Calculations on C on Si's site with added H near the interface of nitrided SiO2 on 4H-SiC(11-20) (6.8 Å deep in the 4H-SiC, measured from interface 1) with DFT (r2SCAN) (remark: one site in one model; the passivant doesn't stay bonded at the defect; not checked against measurements) yield a ΔE_pass (molecular H2 reference, EF at 4H-SiC midgap, negative if exothermic) of 0.64 eV.